Simulation summary

r2SCAN run on amorphous mixed oxide of indium, gallium and zinc in the atomic proportions 1:2:1, O atom (bonded to 2 Ga and 1 Zn; 2.83 Å from the defect) at an O vacancy (charge +2; the missing O was bonded to 1 In, 2 Ga and 1 Zn; nearest metals Ga at 2.4 Å, Zn at 2.5 Å, In at 2.5 Å, Ga at 2.8 Å and Ga at 3.6 Å) (remark: such values missed their lab check; a learned potential made the glass) finished: ¹⁷O quadrupolar coupling constant C_Q = 5.54 MHz, η (EFG) = 0.44
r2SCAN run on a-InGaZnO4 (low density, 5.24 g/cc), O atom (bonded to 2 In and 1 Ga; 3.24 Å from the defect) at an O vacancy holding one H (charge -1; as H on metal; the missing O was bonded to 1 Ga and 2 Zn; nearest metals Zn at 1.3 Å, Zn at 1.6 Å, Ga at 1.7 Å, In at 3.1 Å and Zn at 3.5 Å) (remark: such values missed their lab check; a learned potential made the glass; metals trap two of the electrons, and in HSE06 such forms are almost never as stable as charge +1) finished: ¹⁷O quadrupolar coupling constant C_Q = 4.72 MHz, η (EFG) = 0.28
HSE06 on r2SCAN geometries run on amorphous oxide of In and Zn in the atomic ratio 1:1, O atom (bonded to 1 In and 3 Zn; to 1 In and 4 Zn without the defect; 3.95 Å from the defect) at interstitial H (charge +1; as a hydroxyl; nearest metals Zn at 2.4 Å, In at 2.5 Å, Zn at 2.6 Å, In at 2.7 Å and Zn at 2.7 Å) (remark: such values missed their lab check; a learned potential made the glass; includes a lasting rearrangement of the glass) finished: ¹⁷O quadrupolar coupling constant C_Q = 1.24 MHz
r2SCAN run on amorphous oxide of Ga and Zn in the atomic ratio 2:1, O atom (bonded to 2 Ga and 1 Zn; 3.92 Å from the defect) at interstitial H (charge +1; as a hydroxyl; nearest metals Ga at 2.4 Å, Zn at 2.5 Å, Ga at 2.7 Å, Ga at 2.8 Å and Zn at 2.8 Å) (remark: such values missed their lab check; a learned potential made the glass) finished: ¹⁷O quadrupolar coupling constant C_Q = 3.74 MHz, η (EFG) = 0.49
HSE06 on r2SCAN geometries run on amorphous mixed oxide of indium, gallium and zinc in the atomic proportions 2:2:1, O atom (bonded to 2 In, 1 Ga and 1 Zn at 1.88 to 2.26 Å), defect-free quenched configuration #2 (remark: such values missed their lab check; a learned potential made the glass) finished: ¹⁷O quadrupolar coupling constant C_Q = -2.29 MHz
r2SCAN run on Ga2O3 in the amorphous phase, O atom (bonded to 3 Ga; 2.56 Å from the defect) at an O vacancy (charge 0; the missing O was bonded to 3 Ga; nearest metals Ga at 1.5 Å, Ga at 1.7 Å, Ga at 2.0 Å, Ga at 2.8 Å and Ga at 3.1 Å) (remark: such values missed their lab check; a learned potential made the glass) finished: ¹⁷O quadrupolar coupling constant C_Q = 6.79 MHz, η (EFG) = 0.25
r2SCAN run on amorphous oxide of Ga and Zn in the atomic ratio 1:5, O atom (bonded to 1 Ga and 3 Zn; 2.61 Å from the defect) at an O vacancy holding one H (charge +1; as H on metal; the missing O was bonded to 1 Ga and 3 Zn; nearest metals Zn at 1.5 Å, Zn at 2.1 Å, Zn at 2.1 Å, Ga at 2.4 Å and Zn at 3.4 Å) (remark: such values missed their lab check; a learned potential made the glass) finished: ¹⁷O quadrupolar coupling constant C_Q = -2.98 MHz, η (EFG) = 0.76
r2SCAN run on amorphous mixed oxide of indium, gallium and zinc in the atomic proportions 2:1:1, O atom (bonded to 2 In and 1 Ga; 3.81 Å from the defect) at an O vacancy (charge 0; the missing O was bonded to 2 In and 1 Ga; nearest metals In at 1.6 Å, In at 1.8 Å, In at 2.7 Å, Ga at 2.8 Å and Ga at 3.4 Å) (remark: such values missed their lab check; a learned potential made the glass) finished: ¹⁷O quadrupolar coupling constant C_Q = 4.59 MHz, η (EFG) = 0.11